Calculated properties

Q: What does optB88-vdW//r2SCAN+rVV10 give for HfCl4 adsorbed on non-crystalline SiO₂ with an areal fluorine density of 4.1 atoms nm⁻² (1.45 nm² cell) (remark: not checked against measurements; one patch of a glass that a learned potential made; the slab has a lower form)?
A: The molecular adsorption energy (negative if bound) is -0.72 eV.

Task: estimate the rev-vdW-DF2//r2SCAN+rVV10 result for Hf(NO3)4 adsorbed on bare (100) face of TiN (1.16 nm² cell) (remark: not checked against measurements; a lower, reacted state exists; the adsorbed molecule has a nearly broken bond).
Answer: molecular adsorption energy (negative if bound) -4.58 eV

Task: estimate the HSE06-D3(BJ)//r2SCAN+rVV10 result for MoCl5 adsorbed on a full inhibitor layer of aniline (bound by aniline + OH* → C6H6N* + H2O; 4.5 per nm²) on OH-terminated amorphous Al₂O₃ (7.2 OH nm⁻²) (1.11 nm² cell) (remark: not checked against measurements; its electronic state is in doubt; one patch of a glass that a learned potential made; the slab has a lower form).
Answer: molecular adsorption energy (negative if bound) -0.61 eV

Task: estimate the optB88-vdW//r2SCAN+rVV10 result for bis(ethylcyclopentadienyl)ruthenium adsorbed on a full inhibitor layer of 3-hexyne (bound by hexyne → C6H9* + ½ H2; 3.2 per nm²), less one molecule per cell, on bare ruthenium(0001) (1.57 nm² cell) (remark: not checked against measurements).
Answer: molecular adsorption energy (negative if bound) -0.93 eV

Q: What does RPBE//r2SCAN+rVV10 give for p-toluidine adsorbed on bare tungsten(110) (1.13 nm² cell) (remark: not checked against measurements)?
A: The molecular adsorption energy (negative if bound) is -1.25 eV.

Q: What does r2SCAN+rVV10 give for methoxo(methyl)bis(methylcyclopentadienyl)hafnium adsorbed on a full inhibitor layer of aniline (bound by aniline → C6H6N* + ½ H2; 5.4 per nm²) on bare copper(111) (1.48 nm² cell) (remark: not checked against measurements)?
A: The molecular adsorption energy (negative if bound) is -0.61 eV.

Task: estimate the optB88-vdW//r2SCAN+rVV10 result for MoCl5 adsorbed on a full inhibitor layer of acetic acid (bound by AcOH + OH* → C2H3O2* + H2O; 4.5 per nm²) on hydroxylated m-ZrO₂(1̄11) with 4.5 bridging OH/nm² (1.33 nm² cell) (remark: not checked against measurements).
Answer: molecular adsorption energy (negative if bound) -0.87 eV

Q: What does r2SCAN+rVV10 give for MoO2Cl2 adsorbed on a full inhibitor layer of (dimethylamino)trimethylsilane (bound by SiMe3(NMe2) → SiC5H14N* + ½ H2; 2.0 per nm²), less one molecule per cell, on bare Co(0001) (1.47 nm² cell) (remark: not checked against measurements)?
A: The molecular adsorption energy (negative if bound) is -2.83 eV.

Q: What does rev-vdW-DF2//r2SCAN+rVV10 give for MoCl5 adsorbed on a full inhibitor layer of CF3COOH (bound by CF3COOH + NH2* → C2O2F3* + NH3; 3.4 per nm²), less one molecule per cell, on amorphous Si₃N₄ with surface densities of 4.3 NH₂ and 4.3 NH per nm² (1.16 nm² cell) (remark: not checked against measurements; one patch of a glass that a learned potential made; the slab has a lower form)?
A: The molecular adsorption energy (negative if bound) is -0.88 eV.

Task: estimate the optB88-vdW//r2SCAN+rVV10 result for tetrakis(dimethylamido)hafnium adsorbed on a full inhibitor layer of (diethylamino)trimethylsilane (bound by SiMe3(NEt2) + H* → SiC3H9* + C4H11N; 2.5 per nm²), less one molecule per cell, on OH-terminated amorphous HfO₂ (6.7 OH nm⁻²) (1.19 nm² cell) (remark: not checked against measurements; one patch of a glass that a learned potential made).
Answer: molecular adsorption energy (negative if bound) -1.33 eV

Q: What does r2SCAN+rVV10 give for tricarbonyl(1,3-cyclohexadiene)ruthenium adsorbed on AlN(0001), with NH2 on three in four of the top Al atoms and NH3 on the rest (1.00 nm² cell) (remark: not checked against measurements; the polar slab has an unscreened field)?
A: The molecular adsorption energy (negative if bound) is -0.63 eV.

Task: estimate the ωB97M-V//r2SCAN+rVV10 result for bis(dimethylamino)dimethylsilane adsorbed on amorphous Ta2O5 with 4.7 OH per nm² (1.27 nm² cell) (remark: not checked against measurements; one patch of a glass that a learned potential made; the slab has a lower form).
Answer: molecular adsorption energy (negative if bound) -1.32 eV

Task: estimate the optB88-vdW//r2SCAN+rVV10 result for Mo(C6H6)2 adsorbed on clean C54-TiSi₂(001) surface (1.57 nm² cell) (remark: not checked against measurements; a lower, reacted state exists; a structure isn't fully relaxed; the slab has a lower form).
Answer: molecular adsorption energy (negative if bound) -0.96 eV

Task: estimate the r2SCAN+rVV10 result for HCOOH adsorbed on bare molybdenum(110) (1.12 nm² cell).
Answer: molecular adsorption energy (negative if bound) -1.94 eV

Q: What does optB88-vdW//r2SCAN+rVV10 give for Mo(CO)6 adsorbed on dimerized Si(100)-(2×1) surface saturated with one Cl atom per dimer atom (1.18 nm² cell) (remark: not checked against measurements)?
A: The molecular adsorption energy (negative if bound) is -0.42 eV.